First-principles data

r2SCAN+U gives NiBO3 in R-3, no. 148 a largest atomic moment of 1.62 μB, a magnetisation of 0.28 T and a lead of parallel spins over the best other order of 17.4 meV per magnetic atom. PBE gives Be2Pd3U in P6/mmm, no. 191 a largest atomic moment of 2.51 μB, a magnetisation of 0.00 T, a size of the spin polarisation at Fermi level of 0.0 % and a lead of parallel spins over the best other order of -2 meV per magnetic atom.